Simulation summary

VSi2I6 (C2/m) was studied in r2SCAN+rVV10, where its CBM effective mass equals 0.41 mₑ. Within BEEF-vdW, monoclinic Be3ZnSeTe3 (Pm) is found to have a CBM effective mass of 0.24 mₑ. Within DFT (r2SCAN), Cs2GeCl4Br2 (I4/mmm) is found to have a CBM effective mass of 0.59 mₑ. Within DFT (PBEsol), Mg2Zn2STe3 (Pm) is found to have a CBM effective mass of 0.12 mₑ. monoclinic Ag2SnPbBr6 (Cm) was studied in DFT-LDA (remark: doubtful), where its CBM effective mass equals 0.56 mₑ. trigonal RbScGeCl6 (P312) was studied in DFT (PBEsol) (remark: doubtful), where its CBM effective mass equals 8.45 mₑ. monoclinic Na2HgCl2Br2 (C2) was studied in DFT (r2SCAN), where its CBM effective mass equals 0.46 mₑ. Within TASK, cubic SnHfF6 (Fm-3m) is found to have a CBM effective mass of 1.09 mₑ. Within DFT (PBEsol), Cu2InGaO4 (P2/m) is found to have a CBM effective mass of 0.48 mₑ. Within DFT (r2SCAN), tetragonal Cs2WO4 (I-42m) is found to have a CBM effective mass of 0.63 mₑ. Al2Se5 (C2/m) was studied in DFT-LDA, where its CBM effective mass equals 0.22 mₑ. Within hybrid DFT (HSE06), tetragonal B4AsBi3 (I-42m) is found to have a CBM effective mass of 0.28 mₑ. Within HSEsol, tetragonal Li2Be2PSb (P4mm) is found to have a CBM effective mass of 0.31 mₑ. Within rVV10, Nb2W2O11 (R-3m) is found to have a CBM effective mass of 0.70 mₑ. Within DFT (r2SCAN), triclinic AlPSSe3 (P1) is found to have a CBM effective mass of 0.70 mₑ. tetragonal CsSr2SbO (P4/mmm) was studied in hybrid DFT (HSE06), where its CBM effective mass equals 0.14 mₑ.